clean (2×2)-reconstructed GaAs(111)B surface, neutral Te atom on As's site, 1.66 nm² cell / HSE06-D3(BJ)//r2SCAN+rVV10 (remark: r2SCAN+rVV10 missed its lab check) / energy change on moving the substituent from the fifth atomic layer to an adatom's place (negative if favourable) -0.53 eV / ΔE(5 → 1, threefold site) for segregation between atomic layers (negative if favourable) -0.66 eV / segregation energy, E(atomic layer 3) − E(atomic layer 5) -0.18 eV
clean GaAs(111)B-2×2, neutral Si atom on As's site, 1.66 nm² cell / HSE06-D3(BJ)//r2SCAN+rVV10 (remark: r2SCAN+rVV10 missed its lab check) / energy change on moving the substituent from the fifth atomic layer to an adatom's place (negative if favourable) -0.73 eV / ΔE(5 → 1, adatom-bearing site) for segregation between atomic layers (negative if favourable) -0.16 eV / ΔE(5 → 1, threefold site) for segregation between atomic layers (negative if favourable) -0.18 eV / segregation energy, E(atomic layer 3) − E(atomic layer 5) 0.02 eV